Computed values

1. SrSn2Ge2 (space group #164), (10-11) surface plane, d_slab = 10.6 Å: r²SCAN surface formation energy 0.45 J m-2
2. SrInP (space group #129), (100) surface plane, d_slab = 10.7 Å: PET-OMat-S (machine-learned potential) surface formation energy 0.64 J m-2
3. KLiS (space group #194), (11-20) surface plane, d_slab = 8.3 Å: LDA (remark: doubtful: it includes the strain energy of another functional's geometry) surface formation energy 0.57 J m-2
4. CsBi2F7 (space group #65), (100) surface plane, d_slab = 14.5 Å: r²SCAN surface formation energy 0.29 J m-2
5. PtCu5 (space group #10), (001) surface plane, d_slab = 6.2 Å: MEAM (force field) surface formation energy 1.09 J m-2
6. BaCu2Si (space group #59), (010) surface plane, d_slab = 13.1 Å: rev-vdW-DF2 surface formation energy 0.97 J m-2
7. CoPS (space group P21/c), (010) surface, 13.4 Å film: PET-OMat-S (machine-learned potential) surface formation energy 1.19 J m-2
8. AgAlSe2 (space group #166), (11-20) surface plane, d_slab = 3.7 Å: LDA (remark: doubtful: it includes the strain energy of another functional's geometry) surface formation energy 0.26 J m-2
9. SrNiCu2 (space group #166), (10-10) surface plane, d_slab = 4.7 Å: r²SCAN+rVV10 surface formation energy 1.33 J m-2
10. Y2C (space group #164), (11-20) surface plane, d_slab = 5.3 Å: PBEsol surface formation energy 1.37 J m-2
11. Al3PAs2 (space group #36), (010) surface plane, d_slab = 10.3 Å: HSE06 surface formation energy 0.77 J m-2
12. La2Ir (space group #164), (10-10) surface plane, d_slab = 7.3 Å: PET-OMAD-S (machine-learned potential) surface formation energy 0.92 J m-2
13. Ba5Bi2O2 (space group #12), (110) surface plane, d_slab = 10.3 Å: PBEsol surface formation energy 0.39 J m-2
14. ScZr2Au6 (space group #12), (010) surface plane, d_slab = 23.0 Å: PET-MAD-S 1.6 (machine-learned potential) surface formation energy 1.15 J m-2
15. TiNbMo2N4 (space group #187), (11-20) surface plane, d_slab = 7.1 Å: HISS (remark: doubtful: it includes the strain energy of another functional's geometry) surface formation energy 2.86 J m-2
16. Ti6CoS2 (space group #189), (10-10) surface plane, d_slab = 17.3 Å: PBEsol surface formation energy 1.63 J m-2